GeBiSbTe4 [No. 160], freestanding sheet, 2 monolayers by HSE (remark: doubtful) -> ionization potential 4.95 eV
BiScSb2Te6, neutral tellurium-site vacancy (VTe) (site 2 of 6) in a sheet, 20 atoms/cell by r²SCAN (remark: doubtful) -> ionization potential 5.04 eV
Al8CuRhPtCo [No. 65] by AM05 (remark: doubtful: it includes the strain energy of another functional's geometry) -> energy of mixing from CoRh2CuAl8 and CoPt2CuAl8 in the Cmmm structure 3.671 meV/atom
TiAl [C2/m], (001) surface, 13.0 Å film by DFT-LDA -> work function 3.90 eV